Calculated properties

* Mg2Zn3S2Te3 (R3m): SevenNet-l3i5 (machine-learned potential) elastic constant C44 16.24 GPa, Poisson's ratio (Hill average) 0.328, longitudinal speed of sound in a polycrystal 4.095 km/s, transverse speed of sound in a polycrystal 2.073 km/s, elastic Debye temperature 229.8 K
* Au3CuHf2 (P4mm): PET-MAD-S 1.6 (machine-learned potential) elastic constant C44 44.92 GPa, Poisson's ratio (Hill average) 0.402
* Cd2CuInS4 (I-42m): PET-OMat-S (machine-learned potential) elastic constant C44 30.54 GPa, Poisson's ratio (Hill average) 0.337, longitudinal speed of sound in a polycrystal 4.326 km/s, transverse speed of sound in a polycrystal 2.144 km/s, elastic Debye temperature 248.9 K
* Y3CuAl5 (P-62m): PET-MAD-S 1.6 (machine-learned potential) elastic constant C44 73.08 GPa, Poisson's ratio (Hill average) 0.213, longitudinal speed of sound in a polycrystal 5.746 km/s, transverse speed of sound in a polycrystal 3.469 km/s, elastic Debye temperature 418.6 K
* dreyerite (BiO4V): DFT (PBEsol) elastic constant C44 35.54 GPa, Poisson's ratio (Hill average) 0.362, longitudinal speed of sound in a polycrystal 5.203 km/s, transverse speed of sound in a polycrystal 2.423 km/s, elastic Debye temperature 335.1 K
* Cl2CsKO8 (R-3m): r2SCAN meta-GGA elastic constant C44 12.08 GPa, Poisson's ratio (Hill average) 0.334, longitudinal speed of sound in a polycrystal 2.939 km/s, transverse speed of sound in a polycrystal 1.467 km/s, elastic Debye temperature 190.8 K
* AgHfMgZr (P4mm): MACE-MPA-0 (machine-learned potential) elastic constant C44 57.57 GPa, Poisson's ratio (Hill average) 0.273, longitudinal speed of sound in a polycrystal 4.007 km/s, transverse speed of sound in a polycrystal 2.239 km/s, elastic Debye temperature 268.3 K
* NiRh4 (C2/m): PET-OMat-S (machine-learned potential) elastic constant C44 116.5 GPa, Poisson's ratio (Hill average) 0.265, longitudinal speed of sound in a polycrystal 5.915 km/s, transverse speed of sound in a polycrystal 3.345 km/s, elastic Debye temperature 465.2 K
* Cu4NiPd (P4/mmm): EAM (force field) (remark: doubtful: it relaxed to a cell whose proportions differ from the given one's by over 8%) elastic constant C44 69.01 GPa, Poisson's ratio (Hill average) 0.350, longitudinal speed of sound in a polycrystal 4.492 km/s, transverse speed of sound in a polycrystal 2.156 km/s, elastic Debye temperature 312.6 K
* BeHg4Te5 (I-4): SevenNet-l3i5 (machine-learned potential) elastic constant C44 19.29 GPa, highest zone-centre vibration of the computed cell 326.1 cm⁻¹, Poisson's ratio (Hill average) 0.340, longitudinal speed of sound in a polycrystal 2.791 km/s, transverse speed of sound in a polycrystal 1.375 km/s, elastic Debye temperature 142.4 K
* BaLaPd2Sb2 (P-3m1): MACE-MPA-0 (machine-learned potential) elastic constant C44 26.19 GPa, Poisson's ratio (Hill average) 0.315, longitudinal speed of sound in a polycrystal 3.544 km/s, transverse speed of sound in a polycrystal 1.843 km/s, elastic Debye temperature 202.7 K
* Ga4SrY (I-4m2): MACE-MPA-0 (machine-learned potential) elastic constant C44 37.81 GPa, Poisson's ratio (Hill average) 0.239, longitudinal speed of sound in a polycrystal 4.405 km/s, transverse speed of sound in a polycrystal 2.579 km/s, elastic Debye temperature 297.7 K
* Ag2Cl6InNa (R3): MACE-MPA-0 (machine-learned potential) elastic constant C44 4.77 GPa, Poisson's ratio (Hill average) 0.391
* Al7P4Sb3 (R3): DFT (PBEsol) elastic constant C44 32.95 GPa, Poisson's ratio (Hill average) 0.275, Vickers hardness (empirical estimate) 5.603 GPa, longitudinal speed of sound in a polycrystal 5.950 km/s, transverse speed of sound in a polycrystal 3.315 km/s, elastic Debye temperature 381.9 K
* CaCoNiSi2 (I-4m2): PET-OMat-S (machine-learned potential) elastic constant C44 78.37 GPa, Poisson's ratio (Hill average) 0.263, longitudinal speed of sound in a polycrystal 6.242 km/s, transverse speed of sound in a polycrystal 3.541 km/s, elastic Debye temperature 473.8 K
* BiGeTe3 (P-31m): rev-vdW-DF2 elastic constant C44 10.93 GPa, highest zone-centre vibration of the computed cell 277.2 cm⁻¹, Poisson's ratio (Hill average) 0.260
* PtNi2Cu3 (P3m1): MACE-MPA-0 (machine-learned potential) elastic constant C44 55.99 GPa, Poisson's ratio (Hill average) 0.324, longitudinal speed of sound in a polycrystal 4.770 km/s, transverse speed of sound in a polycrystal 2.435 km/s, elastic Debye temperature 350.4 K
* GeNiZr (P4/nmm): PET-OMat-S (machine-learned potential) elastic constant C44 82.24 GPa, Poisson's ratio (Hill average) 0.274, longitudinal speed of sound in a polycrystal 5.669 km/s, transverse speed of sound in a polycrystal 3.163 km/s, elastic Debye temperature 415.9 K
* LaHCl2 (R3m): PET-OMAD-S+D3(BJ) (machine-learned potential) elastic constant C44 7.75 GPa, Poisson's ratio (Hill average) 0.260
* La3N2S (P-3m1): SevenNet-0 (machine-learned potential) elastic constant C44 36.04 GPa, Poisson's ratio (Hill average) 0.356, longitudinal speed of sound in a polycrystal 4.750 km/s, transverse speed of sound in a polycrystal 2.244 km/s, elastic Debye temperature 273.1 K
* Y3Pd2 (P4/mbm): SevenNet-l3i5 (machine-learned potential) elastic constant C44 14.66 GPa, Poisson's ratio (Hill average) 0.445, longitudinal speed of sound in a polycrystal 3.537 km/s, transverse speed of sound in a polycrystal 1.112 km/s, elastic Debye temperature 130.1 K
* Ag3AuIn (R3m): SevenNet-l3i5 (machine-learned potential) elastic constant C44 7.76 GPa, Poisson's ratio (Hill average) 0.452, longitudinal speed of sound in a polycrystal 2.821 km/s, transverse speed of sound in a polycrystal 0.834 km/s, elastic Debye temperature 105.7 K
* AuSe4Y5 (I4/m): SevenNet-l3i5 (machine-learned potential) elastic constant C44 8.31 GPa, Poisson's ratio (Hill average) 0.331, longitudinal speed of sound in a polycrystal 3.734 km/s, transverse speed of sound in a polycrystal 1.877 km/s, elastic Debye temperature 214.5 K
* InLa2Pd6 (P-3m1): PET-MAD-S 1.6 (machine-learned potential) elastic constant C44 18.94 GPa, Poisson's ratio (Hill average) 0.377, longitudinal speed of sound in a polycrystal 3.764 km/s, transverse speed of sound in a polycrystal 1.672 km/s, elastic Debye temperature 206.5 K
* Co2Fe2Ni (R3m): EAM (force field) elastic constant C44 43.67 GPa, Poisson's ratio (Hill average) 0.354, longitudinal speed of sound in a polycrystal 5.062 km/s, transverse speed of sound in a polycrystal 2.404 km/s, elastic Debye temperature 359.6 K
* Ag3CoCu2 (P3m1): EAM (force field) elastic constant C44 34.24 GPa, Poisson's ratio (Hill average) 0.358, longitudinal speed of sound in a polycrystal 4.242 km/s, transverse speed of sound in a polycrystal 1.996 km/s, elastic Debye temperature 273.1 K
* BaAuZnGa2 (I-4m2): PET-OMat-S (machine-learned potential) elastic constant C44 19.73 GPa, Poisson's ratio (Hill average) 0.368, longitudinal speed of sound in a polycrystal 2.940 km/s, transverse speed of sound in a polycrystal 1.345 km/s, elastic Debye temperature 157.9 K
* CoFeGa2Hf2Ir2 (P-4m2): SevenNet-0 (machine-learned potential) elastic constant C44 29.74 GPa, Poisson's ratio (Hill average) 0.462
* CN2Zr3 (P-6m2): PET-OMat-S (machine-learned potential) elastic constant C44 114.5 GPa, Poisson's ratio (Hill average) 0.245
* AgBaZn2 (R3m): PET-OMAD-S (machine-learned potential) elastic constant C44 7.73 GPa, Poisson's ratio (Hill average) 0.343, longitudinal speed of sound in a polycrystal 3.107 km/s, transverse speed of sound in a polycrystal 1.519 km/s, elastic Debye temperature 174.6 K
* BIn2Sb3 (I-4m2): SevenNet-l3i5 (machine-learned potential) elastic constant C44 14.09 GPa, Poisson's ratio (Hill average) 0.378, Vickers hardness (empirical estimate) 1.853 GPa, longitudinal speed of sound in a polycrystal 3.321 km/s, transverse speed of sound in a polycrystal 1.470 km/s, elastic Debye temperature 159.8 K
* Ni2Si (P-62m): MACE-MPA-0 (machine-learned potential) elastic constant C44 108.0 GPa, Poisson's ratio (Hill average) 0.329, longitudinal speed of sound in a polycrystal 6.346 km/s, transverse speed of sound in a polycrystal 3.205 km/s, elastic Debye temperature 480.9 K